formula  theory  remark  barrier height ΦBn [eV]  barrier height ΦBp [eV]
MoIr/GaP(100) stack  r²SCAN with HSE06 band edges  this method failed its lab check  1.18  1.06
TaCo2/diamond(100) stack  r²SCAN with HSE06 band edges  this method failed its lab check  4.46  0.83
Sc2O3(110) covered by PdTe(10-10)  r²SCAN+rVV10 with HSE06 band edges  this method failed a lab check: a barrier's change between two metals on one substrate  3.13  2.56
Ir2Si on Si(111), with segregated C  r²SCAN with HSE06 band edges  this method failed its lab check  0.80  0.32
YNi3/6H-SiC(000-1) stack  r²SCAN with HSE06 band edges  this method failed its lab check  0.81  2.10
Cu2CdSnTe4(001) covered by ThNi2(10-10)  r²SCAN+rVV10 with HSE06 band edges  this method failed a lab check: a barrier's change between two metals on one substrate  0.35  0.17
Dy2O3(110) covered by TaN(10-11) (P-62m)  r²SCAN+rVV10 with HSE06 band edges  this method failed a lab check: a barrier's change between two metals on one substrate; 4f levels left out  1.62  3.87
MgIn2S4(100) covered by RhSi(100)  r²SCAN+rVV10 with HSE06 band edges  this method failed a lab check: a barrier's change between two metals on one substrate  0.32  2.41